DFT-r2SCAN gives Cd substituting for Ti in AlB2-type TiB2 [P6/mmm] (1 in 8) an average DOS within approximately ±0.4 eV of the Fermi level of 0.174 states/eV per atom.